DFT results

With GGA-PBE, we obtain for HfZr5N6 (#12) (+0.5% uniaxial strain along [001]) a cell volume per atom of 12.0 Å³ per atom. With SCAN, we obtain for WMo (#166) a density of states within about 0.2 eV of the Fermi energy of 0.677 states/eV per atom, an average band velocity magnitude at EF of 7.513 10⁵ m/s and an energy per atom referenced to the Cmmm structure of 384.4 meV/atom. With PET-OMat-S (machine-learned potential), we obtain for titanium(IV) oxide-B (+0.8% biaxial strain in the (001) plane) a ΔE vs. the undeformed cell of 1.619 meV/atom and an average in-plane stress (tensile positive) of 2.608 GPa. With GGA-PBE, we obtain for beta-Sn3N4 (P63/m) a bulk modulus of 107 GPa. As measured, Sn3N4 (γ, spinel, Fd-3m) has a bulk modulus of 149 GPa (equation of state). Calculations on HfTiSi2O8 (#3) with MACE-MPA-0+D3(BJ) (machine-learned potential) yield a formation energy from the elements of -3.10 eV/atom. With GGA-PBEsol, we obtain for ZnIn2Se4 (zinc indium selenide) (#39) (-1.2% biaxial strain in the (001) plane) (remark: doubtful) a reciprocal of the direction-averaged inverse hole effective mass of 0.210 m0. With GGA-PBE, we obtain for beta-quartz silicon(IV) oxide an energy per atom referenced to the C2/c structure of 8.52 meV/atom. With GGA-PBE, we obtain for berlinite AlPO4 (P3121) (+3.6% shear strain between [1-100] and [11-20]) a me* of 0.52 m0. Calculations on Ni7Ru (Fm-3m) with MACE-MPA-0 (machine-learned potential) yield a polycrystalline shear modulus in the Voigt-Reuss-Hill approximation of 97.14 GPa, an E_Hill of 253.6 GPa, an elastic modulus C11 of 298.5 GPa, an elastic modulus C12 of 176.2 GPa, an elastic modulus C44 of 132.5 GPa and a Poisson's ratio (Voigt–Reuss–Hill average) of 0.305. Calculations on PtNi2 (I4/mmm) with PET-OMat-S (machine-learned potential) yield a cell volume per atom of 12.5 Å³ per atom. With r2SCAN+rVV10, we obtain for Sn2GeTe3S2Se (P3m1) a theoretical VBM–CBM gap of 0.00 eV. With GGA-PBEsol, we obtain for WSe3 (tungsten triselenide) (#14) a mass density of 6.108 g/cm³, a ⟨dNN⟩ of 2.347 Å, a lattice parameter a of 7.295 Å, a lattice constant b of 8.697 Å, a c lattice constant of 8.710 Å and a cell angle beta (conventional cell) of 124.1 degrees. With LDA, we obtain for MgSnS2 (P4/nmm) (at 2 GPa) a me* of 0.74 m0. With RPBE, we obtain for HfWO4 (#123) (+3% biaxial strain in the (110) plane) a theoretical VBM–CBM gap of 0.00 eV. Calculations on PbSrHf2O6 (#123) (at 12 GPa) with LDA yield a lattice parameter a of 4.000 Å, a c lattice constant of 8.005 Å, a mass density of 9.695 g/cm³, a ⟨dNN⟩ of 2.161 Å and a mean distance d_avg of the 12 nearest atoms from the Pb site of 2.855 Å. Calculations on Hf2V2Si3Ge (#6) (+2.4% biaxial strain in the (001) plane, other dimensions held) with r²SCAN yield a ⟨dNN⟩ of 2.542 Å, a minimum first-shell coordination distance d_min of V of 2.537 Å and a longest V–X distance (X = first-shell neighbor) of 2.937 Å. Calculations on TiZrS4 (P3m1) (+0.75% uniaxial strain along [11-20]) with PBE+D3(BJ) yield an average strain perpendicular to the loading direction of -0.146 %. With GGA-PBE, we obtain for Pt4GeSi3 (#36) (+1% biaxial strain in the (001) plane, other dimensions held) a density of states within about 0.4 eV of the Fermi energy of 0.278 states/eV per atom, a ΔE vs. the undeformed cell of 3.553 meV/atom and an average in-plane stress (tensile positive) of 3.451 GPa. Calculations on alpha′-Ag3In with GGA-PBE yield a vt (polycrystal) of 1.480 km s⁻¹ and an elastic Debye temperature θD of 186.3 K. With GGA-PBEsol, we obtain for Sr2RuNbO6 (#123) (at 1.5 GPa) a cell volume per atom of 12.3 Å³ per atom. Calculations on Cs2MgH2F2 (I4/mmm) (+3% uniaxial strain along [001]) with LDA yield a cell volume per atom of 18.0 Å³ per atom. With PET-OMAD-S (machine-learned potential), we obtain for Hg4MgSeTe4 (#160) a cell volume per atom of 33.2 Å³ per atom. With SevenNet-0 (machine-learned potential), we obtain for Ga2Al3As4P (#160) a formation energy from the elements of -0.46 eV/atom. Calculations on HfTi2VO8 (#6) (+1.6% uniaxial strain along [100]) with r²SCAN yield a longest O–X distance (X = first-shell neighbor) of 2.112 Å and an average strain perpendicular to the loading direction of -0.555 %. Calculations on fluorite IrO2 (Fm-3m) with GGA-PBE yield a density of states within about 0.2 eV of the Fermi energy of 0.465 states/eV per atom, an average band velocity magnitude at EF of 4.600 10⁵ m/s and an energy per atom referenced to the Pa-3 structure of 325.4 meV/atom. With HSE06, we obtain for Co3Ni3Cd2N2 (P4mm) a largest on-site spin moment of 1.666 μ_B. With PET-OMat-S (machine-learned potential), we obtain for TiWO5 (#38) (remark: without LO-TO splitting) a top zone-centre optical mode of 807 1/cm. Calculations on Zn4ReGa (#216) with GGA-PBE yield a density of states within about 0.2 eV of the Fermi energy of 0.681 states/eV per atom. With r²SCAN, we obtain for CdZn3Te4 (#156) (+1.2% biaxial strain in the (0001) plane) a reciprocal of the direction-averaged inverse hole effective mass of 0.303 m0. With GGA-PBEsol, we obtain for BaSrTi2O6 (BST 50/50) (#225) (+3% uniaxial strain along [111]) a cell volume per atom of 12.4 Å³ per atom. With GGA-PBE, we obtain for Zn2SSe (#115) (at 3 GPa) a frequency of the lowest Γ-point optical mode (negative values denote imaginary frequencies) of 65.21 1/cm and a mean electronic dielectric constant ε∞ of 6.535. With LDA, we obtain for Co2Al5 (#12) (+1.6% biaxial strain in the (100) plane) a lattice parameter a of 11.51 Å, a lattice constant b of 2.713 Å, a c lattice constant of 6.325 Å, a mass density of 4.467 g/cm³, a ⟨dNN⟩ of 2.469 Å and a minimum first-shell coordination distance d_min of Co of 2.459 Å. In experiments on unstrained Co2Al5 (P63/mmc), the density is 4.329 g/cm³ (X-ray).